Compound; Space group; Case; Theory; Result
Ca4IrO6; R-3c; -; r2SCAN; total spin moment (SOC included) 0.87 μB per formula unit
tetragonal Bi4Ni4Zr3; I-42m, tetragonal; -; r2SCAN; "C11 194 GPa; C12 62.2 GPa; C13 60.7 GPa; C33 187 GPa; C44 52.6 GPa; C66 57.3 GPa"
monoclinic SiAsS3; C2/m, monoclinic; holes in the valence band; HSE06 + SOC; "Seebeck coefficient α for a doping density of 1e+18/cm³ at 600 K 693 uV/K; Seebeck coefficient α for a doping density of 1e+19/cm³ at 600 K 495 uV/K; Seebeck coefficient α for a doping density of 1e+20/cm³ at 600 K 298 uV/K; Seebeck coefficient α for a doping density of 1e+21/cm³ at 600 K 114 uV/K"
Mg3FeSi2O8; Pmc21; -; r2SCAN+U and HSE06; highest polar longitudinal optical phonon frequency 1068 cm^-1